DFT results

Within r²SCAN+rVV10, polar orthorhombic (Pca21) HfO₂ ((101) film at +2% biaxial strain, uniform polarization reversal through the tetragonal structure) is found to have a volume per cation at the transition state of 33.53 Å³ and a calculated Eg (at the transition state) of 5.10 eV.

Within r²SCAN+rVV10, La- and Ta-codoped o-Hf₀.₅Zr₀.₅O₂ (Pca2₁), La at 3.12% and Ta at 3.12% of the cation sublattice (stress-free, one quasi-random Hf15Zr15LaTaO64 cell, lowest unconstrained path found for polarization reversal in 32 formula units) is found to have a volume per cation at the transition state of 33.82 Å³ and a calculated Eg (at the transition state) of 4.41 eV.

Within r²SCAN+rVV10, non-polar orthorhombic (Pbcn) HfO2 with La on 3.12% of the cation sites, Al on 3.12% of the cation sites and compensating vacancies on 1.56% of the O sites (stress-free, one quasi-random Hf30LaAlO63 cell) is found to have a V per cation of 36.09 Å³.

Within r²SCAN+rVV10, tetragonal (P42/nmc) Hf₀.₅Zr₀.₅O₂ with uncompensated O vacancies on 1.56% of the O sites (stress-free, one quasi-random Hf16Zr16O63 cell) is found to have a V per cation of 33.20 Å³.